DFT results

At the r²SCAN level, hexagonal YTlSSe (P-6m2) (-1.2% uniaxial strain along [0001]) shows a theoretical smallest direct gap of 2.684 eV.